DFT results

* PtS2O8 [C2/m]: r2SCAN+rVV10 optical absorption threshold at 10 per micron 2.798 eV, reflectance at 589 nm 15.45 %, optical constant n at 589 nm 2.295, Im(ñ) at 589 nm 0.000, optical constant n at 193 nm 1.546, Im(ñ) at 193 nm 0.150